Calculated properties

Calculations on Sn substituting for As (site 2 of 2) in Al2PAs (C222) (1 in 18) with DFT-r2SCAN yield a lattice constant a of 5.587 Å, a unit-cell edge length b of 16.73 Å, a lattice parameter c of 5.609 Å, a mean dopant-site bond length (CN = 4) of 2.609 Å and a relative change in volume per atom of 0.796 %. Calculations on InAl₄As₂Sb₃ (Cm) with DFT-HSE06 yield a lattice constant a of 14.12 Å, a unit-cell edge length b of 4.276 Å, a lattice parameter c of 10.48 Å, a theoretical density of 4.450 g/cm3, a mean nearest-neighbour (NN) spacing of 2.567 Å and a lattice angle β of the conventional cell of 119.4 degrees. Calculations on TiV₂Cr (P4/mmm) with DFT-r2SCAN yield a lattice constant a of 2.943 Å and a lattice parameter c of 6.310 Å. Calculations on BaRh₂Zn (R-3m) with DFT-r2SCAN yield a lattice constant a of 4.450 Å and a lattice parameter c of 16.46 Å. With DFT-r2SCAN, we obtain for substitutional Fe on the Mo site (FeMo) (15-fold site) in Mo₄Ni₃ (Cmmm) (substituted fraction x = 1/16) a lattice constant a of 4.741 Å, a unit-cell edge length b of 8.150 Å, a lattice parameter c of 4.791 Å, a mean dopant-site bond length (CN = 15) of 2.818 Å and a relative change in volume per atom of -0.327 %. Calculations on substitutional S on the O site (SO) (site 4 of 4) in barytocalcite BaCaC₂O₆ (substituted fraction x = 1/24) with DFT-HSE06 yield a lattice constant a of 6.603 Å, a unit-cell edge length b of 5.295 Å, a lattice parameter c of 8.434 Å, an average distance from the dopant atom to the nearest neighboring atom of 1.737 Å and a relative change in volume per atom of 4.534 %. Calculations on Ca₂BiSbO₆ (R-3) with DFT-r2SCAN yield a lattice constant a of 5.875 Å and a lattice parameter c of 14.13 Å. With DFT-r2SCAN, we obtain for Se substituting for In in corundum-type In2O3 (R-3c) (1 in 16) a lattice constant a of 5.514 Å, a lattice parameter c of 14.71 Å, a mean dopant-site bond length (CN = 6) of 2.177 Å and a relative change in volume per atom of 1.251 %. Calculations on Sc₃Bi₂Se (C2/m) with DFT-r2SCAN yield a lattice constant a of 7.141 Å, a unit-cell edge length b of 12.34 Å and a lattice parameter c of 7.168 Å. With DFT-r2SCAN, we obtain for Al substituting for Ga in NbAgGa2 (P4/mmm) (1 in 16) a lattice constant a of 4.134 Å, a lattice parameter c of 3.784 Å, a mean dopant-site bond length (CN = 12) of 2.835 Å and a relative change in volume per atom of -0.010 %. Calculations on substitutional C on the Se site (CSe) (3-fold site) in rhombohedral Bi₂Se₃ (R-3m) (x_C = 16.7%) with r²SCAN+D3(BJ) yield a lattice constant a of 4.006 Å, a lattice parameter c of 28.19 Å, a mean dopant-site bond length (CN = 3) of 2.435 Å and a relative change in volume per atom of -9.916 %. With DFT-r2SCAN, we obtain for substitutional Y on the Sr site (YSr) (12-fold site) in Sr₂Ta₂O₇ (Cmcm) (substituted fraction x = 1/8) a lattice constant a of 3.948 Å, a unit-cell edge length b of 27.32 Å, a lattice parameter c of 5.684 Å and a relative change in volume per atom of -0.530 %. With DFT-r2SCAN, we obtain for substitutional Ta on the Y site (TaY) (3-fold site) in Y₅Ir₂Ga (Fmmm) (substituted fraction x = 1/20) a lattice constant a of 10.90 Å, a unit-cell edge length b of 10.86 Å, a lattice parameter c of 13.08 Å, a mean dopant-site bond length (CN = 3) of 2.570 Å and a relative change in volume per atom of -1.560 %. With DFT-r2SCAN, we obtain for substitutional Bi on the Sn site (BiSn) in Rh₃Sn (I4/mmm) (substituted fraction x = 1/8) a lattice constant a of 4.011 Å, a lattice parameter c of 7.596 Å, a mean dopant-site bond length (CN = 12) of 2.826 Å and a relative change in volume per atom of 0.760 %. With DFT-r2SCAN, we obtain for substitutional Zr on the Ti site (ZrTi) (6-fold site) in η-carbide-type Ti₄Cu₂O (substituted fraction x = 1/16) a lattice constant a of 11.46 Å, a mean dopant-site bond length (CN = 6) of 2.566 Å and a relative change in volume per atom of 1.798 %. With DFT-PBEsol, we obtain for P substituting for S (site 5 of 5) in Cd3Zn2S5 (R3m) (20% P) a lattice constant a of 3.943 Å, a lattice parameter c of 49.88 Å, a mean dopant-site bond length (CN = 4) of 2.420 Å and a relative change in volume per atom of -0.175 %. Calculations on SnPt15Al8 (Cm) with DFT-r2SCAN yield a lattice constant a of 10.82 Å, a unit-cell edge length b of 8.215 Å and a lattice parameter c of 9.625 Å. With DFT-r2SCAN, we obtain for NiCu2Zn3 (P4/mmm) a lattice constant a of 2.665 Å, a lattice parameter c of 10.32 Å, a theoretical density of 8.645 g/cm3, a mean nearest-neighbour (NN) spacing of 2.536 Å and a closest atom–atom distance of 2.493 Å. With DFT-r2SCAN, we obtain for substitutional Br on the Se site (BrSe) (6-fold site) in Nb₃Se₄ (P6₃/m) (substituted fraction x = 1/24) a lattice constant a of 10.15 Å, a lattice parameter c of 3.480 Å, a mean dopant-site bond length (CN = 6) of 2.825 Å and a relative change in volume per atom of 0.781 %. With DFT-r2SCAN, we obtain for substitutional Cd on the Al site (CdAl) (site 4 of 7) in Ti₄ZnAl₁₁ (P4mm) (x_Cd = 4.55%) a lattice constant a of 3.894 Å, a lattice parameter c of 16.52 Å, a mean dopant-site bond length (CN = 12) of 2.824 Å and a relative change in volume per atom of 1.076 %. With DFT-r2SCAN, we obtain for substitutional Sb on the Ge site (SbGe) (next to 4 Sn) in SnGe₂ (I-4m2) (substituted fraction x = 1/20) a lattice constant a of 4.266 Å, a lattice parameter c of 18.08 Å, a mean dopant-site bond length (CN = 4) of 2.830 Å and a relative change in volume per atom of 2.369 %. Calculations on substitutional Pb on the Al site (PbAl) (4-fold site) in CaAgAl₆ (P4/mmm) (substituted fraction x = 1/24) with DFT-r2SCAN yield a lattice constant a of 4.331 Å, a lattice parameter c of 8.699 Å, a mean dopant-site bond length (CN = 4) of 2.789 Å and a relative change in volume per atom of 2.512 %. With DFT-r2SCAN, we obtain for Nb substituting for Ta (site 1 of 2) in HfTa2MoC3 (R3m) (1 in 8) a lattice constant a of 3.122 Å, a lattice parameter c of 30.79 Å, a mean dopant-site bond length (CN = 3) of 2.173 Å and a relative change in volume per atom of 0.123 %. Calculations on Zn₂SiF₈ (C2/m) with DFT-r2SCAN yield a lattice constant a of 8.735 Å, a unit-cell edge length b of 6.462 Å, a lattice parameter c of 4.206 Å, a theoretical density of 4.349 g/cm3, a mean nearest-neighbour (NN) spacing of 1.803 Å and a lattice angle β of the conventional cell of 90.60 degrees.